Computed values

Task: estimate the r2SCAN+SOC result for NbW4PtAl2 (Pm, No. 6).
Answer: heat of formation -0.09 eV atom⁻¹

Q: What does PBEsol+DMFT give for NiZn2Al (P63/mmc)?
A: The largest screened d-shell local moment in the paramagnetic phase is 0.016 μ_B, the instantaneous d-shell moment (maximum over sites) is 0.882 μ_B and the quasiparticle mass renormalization is 1.056.

Q: What does DFT-r2SCAN give for Sc2Ni4AlSi3 (P-4m2, No. 115)?
A: The density of states N(E) averaged over approximately EF ± 0.2 eV is 0.545 states/eV per atom.

Task: estimate the AM05 result for NiTi2Ge2 (C2/m).
Answer: density of states N(E) averaged over approximately EF ± 0.2 eV 0.677 states/eV per atom